First-principles data

[HSE06] trigonal CaMnZnF6 in P312: volume = 14 Å³/atom
[HSE06] Pb3CdS4 in Amm2: computed smallest direct gap = 1.444 eV, hole mass (harmonic mean over directions) = 0.240 m_e